Calculated properties

Ca2Pt3O8 in R-3m, temperature: 300 | Boltzmann equation in PET-MAD, on a structure that the potential relaxed and DFT didn't | direction-averaged lattice thermal conductivity at 300 K from the phonon BTE with a machine-learning interatomic potential: 21.54 W/(m K) | lattice thermal conductivity along the most conductive direction at 300 K from the Boltzmann transport equation with a machine-learned potential: 25.69 W/(m K) | lattice thermal conductivity along the least conductive direction at 300 K (BTE, machine-learned potential): 13.25 W/(m K) | max-to-min anisotropy ratio of the phonon thermal conductivity at 300 K from BTE calculations with a machine-learned force field: 1.94 | κL,avg (300 K, isotopically pure, BTE, MLIP): 21.75 W/(m K) | average phonon broadening relative to mode frequency at 300 K from the BTE with a machine-learning force field: 0.76 %
yttrium nitride (YN) in P6₃/mmc, temperature: 300 | Boltzmann equation in PET-MAD, on a structure that the potential relaxed and DFT didn't | direction-averaged lattice thermal conductivity at 300 K from the phonon BTE with a machine-learning interatomic potential: 9.66 W/(m K) | lattice thermal conductivity along the most conductive direction at 300 K from the Boltzmann transport equation with a machine-learned potential: 11.85 W/(m K) | lattice thermal conductivity along the least conductive direction at 300 K (BTE, machine-learned potential): 8.56 W/(m K) | max-to-min anisotropy ratio of the phonon thermal conductivity at 300 K from BTE calculations with a machine-learned force field: 1.38 | κL,avg (300 K, isotopically pure, BTE, MLIP): 9.66 W/(m K) | average phonon broadening relative to mode frequency at 300 K from the BTE with a machine-learning force field: 3.04 %
NaAlSi₃As₂ in R3m, temperature: 300 | Boltzmann equation in PET-MAD, on a structure that the potential relaxed and DFT didn't | direction-averaged lattice thermal conductivity at 300 K from the phonon BTE with a machine-learning interatomic potential: 10.06 W/(m K) | lattice thermal conductivity along the most conductive direction at 300 K from the Boltzmann transport equation with a machine-learned potential: 14.39 W/(m K) | lattice thermal conductivity along the least conductive direction at 300 K (BTE, machine-learned potential): 1.39 W/(m K) | max-to-min anisotropy ratio of the phonon thermal conductivity at 300 K from BTE calculations with a machine-learned force field: 10.36 | κL,avg (300 K, isotopically pure, BTE, MLIP): 10.19 W/(m K) | average phonon broadening relative to mode frequency at 300 K from the BTE with a machine-learning force field: 0.85 %
LaFeGe₂O₇ in P2₁/c, temperature: 300 | Boltzmann equation in PET-OMat, on a structure that the potential relaxed and DFT didn't | direction-averaged lattice thermal conductivity at 300 K from the phonon BTE with a machine-learning interatomic potential: 3.72 W/(m K) | lattice thermal conductivity along the most conductive direction at 300 K from the Boltzmann transport equation with a machine-learned potential: 4.56 W/(m K) | lattice thermal conductivity along the least conductive direction at 300 K (BTE, machine-learned potential): 3.14 W/(m K) | max-to-min anisotropy ratio of the phonon thermal conductivity at 300 K from BTE calculations with a machine-learned force field: 1.45 | κL,avg (300 K, isotopically pure, BTE, MLIP): 3.73 W/(m K) | average phonon broadening relative to mode frequency at 300 K from the BTE with a machine-learning force field: 1.90 %